Formula, Space group, System, Method, Remark, Result
H interstitial near the SiO2–Si(110) interface, -, "on the a-SiO2 side, 5.2 Å from interface 2, bonds: 1 O at charge +1, 1 Si at charge -1", TASK, one site in one model; shallow levels aren't counted; its depth differs with its charge, thermodynamically stable charge state with the Fermi level at the Si valence band maximum 1 e; thermodynamically stable charge state for EF at the Si CBM -1 e
amorphous InGaZnO4 with an O vacancy, -, "sample #7, 168 atoms", HISS + transition-state theory with r²SCAN prefactors, a learned potential made the glass; not checked against measurements; corrected for the glass's own relaxation, "log D (base 10, D in cm²/s) for the +2 charge state at 100 °C -24.6; log D (base 10, D in cm²/s) for the +2 charge state at 200 °C -19.6; log D (base 10, D in cm²/s) for the +2 charge state at 300 °C -16.3; log D (base 10, D in cm²/s) for the +2 charge state at 400 °C -14.0"
clean Mo(110), -, "ordered monolayer of the phosphonic acid C12H27O3P (R-PO(OH)2 → RPO3H* + ½ H2, R = dodecyl), 4.09 molecules/nm², 2 per cell", optB88-vdW on rev-vdW-DF2 geometries, not checked against measurements, reaction energy per molecule relative to the uncoated surface and gas-phase molecules (negative = favorable) -4.14 eV
"dried amorphous SiO2, with strained, exposed Si and 1.4 free OH per nm²", -, "Ge2H6 adsorbed, 1.45 nm² cell, gas at 10 Pa", transition-state theory on rev-vdW-DF2//r²SCAN+rVV10, not checked against measurements; one patch of a glass that a learned potential made; the slab has a lower form, "log₁₀ of the equilibrium fractional surface coverage of the undissociated molecule at 250 °C, reactions excluded -8.2"
pristine TiN(100), -, "surface Ti atom (bonded to 5 N, and to S of the adsorbate; 0.1 Å below the adsorbate-free surface's top heavy atom) beside intact adsorbed thiophene, adsorbed at a surface density of 0.86 × 10¹⁴ per cm²", RPBE ΔSCF on r²SCAN+rVV10 geometries, "its lab check passed, but had no case like this; its calibration, in a metal, may not carry over", Ti 2p3/2 XPS peak position on a Fermi-referenced binding-energy scale calibrated with one measured line 454.83 eV
reaction dmpd* + O* → CH3C(CH2)CC(CH2)CH3* + OH* on Ru(10-11), -, "dmpd: 2,4-dimethylpentadienyl", r²SCAN+rVV10//rev-vdW-DF2, the same calculation in rev-vdW-DF2 missed its lab check, activation energy relative to the separately adsorbed reactants 1.48 eV
HZO, #7, "N on the O site complexed with a vacancy on the O sublattice, polar orthorhombic phase, Hf and Zr in alternate (001) planes, charge -1, on the O site with 2 Hf at 2.12 to 2.24 Å and 2 Zr at 2.15 to 2.26 Å and the O site with 2 Hf at 2.13 to 2.25 Å and 2 Zr at 2.13 to 2.26 Å, atom: Hf with 5 O at 2.07 to 2.23 Å and 1 N at 2.13 Å, 2.1 Å from the defect", r²SCAN ΔSCF, "such values missed their lab check, which had only other elements; the frozen core may make Hf's shifts 10 to 20% too large", Hf 4f XPS chemical shift relative to the defect-free host -1.00 eV; initial-state contribution to the Hf 4f core-level shift relative to the perfect crystal -0.51 eV; final-state relaxation contribution to the Hf 4f BE shift from the perfect-lattice value -0.49 eV
reaction Co(CO)3(NO)(g) + SiHCl3(g) + 7/2 H2(g) → CoSi(s) + 3 CO(g) + 3 HCl(g) + NH3(g) + H2O(g), -, -, optB88-vdW//rev-vdW-DF2, "this method missed its lab check, putting depositions too far uphill", reaction energy from total electronic energies 1.01 eV; reaction free energy at 200 °C with each gas at 1 bar -0.51 eV; reaction free energy at 300 °C with each gas at 1 bar -0.88 eV; reaction free energy at 400 °C with each gas at 1 bar -1.24 eV
Al/Ni-terminated NiAl(110) with adsorbed HCl, -, -, r²SCAN+rVV10//rev-vdW-DF2, the same calculation in rev-vdW-DF2 missed its lab check on binding energies, harmonic Gibbs free energy of adsorption at 10 Pa and 200 °C 0.70 eV; harmonic Gibbs free energy of adsorption at 10 Pa and 300 °C 0.89 eV; harmonic Gibbs free energy of adsorption at 10 Pa and 400 °C 1.07 eV
"In-Ga-Zn oxide (amorphous, 10:1:1 metal atomic ratio)", -, "O atom (of a hydroxyl; neighbours Zn at 2.16 Å (which has 4 O), In at 2.31 Å (6 O), In at 2.34 Å (6 O); H at 0.980 Å; 0.98 Å from the defect) at interstitial H (charge -1; as a hydroxyl; nearest metals Zn at 2.5 Å, In at 2.6 Å, In at 2.6 Å, In at 3.0 Å and In at 3.3 Å)", r2SCAN meta-GGA, "such values missed their lab check; a learned potential made the glass; it may ionize in a larger cell; metals trap two of the electrons, and in HSE06 such forms are almost never as stable as charge +1", ¹⁷O quadrupolar coupling constant C_Q -5.60 MHz; electric-field-gradient (EFG) asymmetry η 0.82
3C-silicon carbide, -, "Bi on the Si site, charge state +1", HSE06 hybrid DFT, "from a small supercell, whose images affect the defect strongly", on-site IFC of Bi (isotropic) 28.5 eV/Å²
"HfO2:Gd,Si (antipolar Pbca, Gd = 6.25% of cations, Si = 3.12% of cations, compensating V_O = 1.56% of O sites)", -, "fully relaxed, single Hf29Gd2SiO63 SQS", r²SCAN+rVV10, -, ECN of O 3.2; mean interatomic distance from O to its bonded neighbors 2.104 Å